Simulation summary

| compound | case | functional | remark | centroid of the second-lowest majority-spin Zr d band in the conduction band, measured from the valence band maximum [eV] | minimum energy of the second-lowest majority-spin Zr d band within the conduction band, measured from the valence-band edge [eV] | top of the next-to-lowest majority-spin-channel Zr d band inside the conduction band, referenced to the VBM [eV] | zirconium (Zr) d level filling, second-lowest majority-spin level in the conduction band [%] | Zr character of the second-lowest majority-spin Zr d resonance in the conduction band [%] |
|---|---|---|---|---|---|---|---|---|
| GaAs (F-43m) with Zr on 3.12% of the Ga sites (6.9×10²⁰ cm⁻³) | periodic array of neutral dopants, at the undoped r2SCAN lattice, no spin-orbit coupling | r²SCAN | not checked against measurements | 2.15 | 1.95 | 2.26 | 0.0 | 29 |